Calculated properties

According to r2SCAN meta-GGA, a Ga atom (neighbours O at 1.81, 1.83 and 1.83 Å; H at 1.64 Å; nearest metal Zn at 2.68 Å; 1.64 Å from the defect) at an O vacancy holding one H (charge +1; as H on metal; the missing O was bonded to 2 Ga and 1 Zn; nearest metals Ga at 1.8 Å, Ga at 1.9 Å, Zn at 2.6 Å, Zn at 3.0 Å and Zn at 3.2 Å) in InGaZnO4 in a low-density amorphous state at 5.24 g/cm³ (remark: not checked against measurements; a learned potential made the glass; without the cell's charged background, about 0.2 eV higher per unit of positive charge; with the core hole its sign may differ) has a Ga 1s BE shift (initial state only) vs. mean Ga BE of the defect-free film of 0.40 eV and an initial-state ΔBE(Ga 1s) vs. the same atom without the defect of 0.73 eV.
At the r2SCAN meta-GGA level, a Ga atom (bonded to 4 O; 3.82 Å from the defect) at interstitial H (charge -1; as a hydroxyl; nearest metals Ga at 2.4 Å, Ga at 2.4 Å, Ga at 2.8 Å, Ga at 3.0 Å and Ga at 3.3 Å) in amorphous Ga2O3 (remark: not checked against measurements; a learned potential made the glass; metals trap two of the electrons, and in HSE06 such forms are almost never as stable as charge +1; includes a lasting rearrangement of the glass; without the cell's charged background, about 0.2 eV higher per unit of positive charge; with the core hole its sign may differ) shows a Ga 1s BE shift (initial state only) vs. mean Ga BE of the defect-free film of 0.13 eV and an initial-state ΔBE(Ga 1s) vs. the same atom without the defect of -0.03 eV.
At the r2SCAN meta-GGA level, a Ga atom (neighbours O at 1.85, 1.93, 2.02 and 2.03 Å; H at 1.61 Å; nearest metal Ga at 2.72 Å; 1.61 Å from the defect) at an O vacancy holding one H (charge +1; as H on metal; the missing O was bonded to 3 Ga; nearest metals Ga at 1.9 Å, Ga at 2.4 Å, Ga at 2.6 Å, Ga at 3.0 Å and Zn at 3.3 Å) in amorphous GaZnO_x (Ga/Zn = 2/1) (remark: not checked against measurements; a learned potential made the glass; includes a lasting rearrangement of the glass; without the cell's charged background, about 0.2 eV higher per unit of positive charge; with the core hole its sign may differ) shows a Ga 1s BE shift (initial state only) vs. mean Ga BE of the defect-free film of -0.78 eV and an initial-state ΔBE(Ga 1s) vs. the same atom without the defect of -0.35 eV.
At the r2SCAN meta-GGA level, a Ga atom (bonded to 4 O; 2.93 Å from the defect) at interstitial H (charge -1; as H on metal; nearest metals Ga at 1.6 Å, Zn at 2.0 Å, Ga at 2.6 Å, Ga at 2.9 Å and Ga at 3.0 Å) in amorphous In-Ga-Zn oxide (In:Ga:Zn = 1:3:2) (remark: not checked against measurements; a learned potential made the glass; usually not the lowest form at this charge; without the cell's charged background, about 0.2 eV higher per unit of positive charge; with the core hole its sign may differ) shows a Ga 1s BE shift (initial state only) vs. mean Ga BE of the defect-free film of 0.22 eV and an initial-state ΔBE(Ga 1s) vs. the same atom without the defect of -0.18 eV.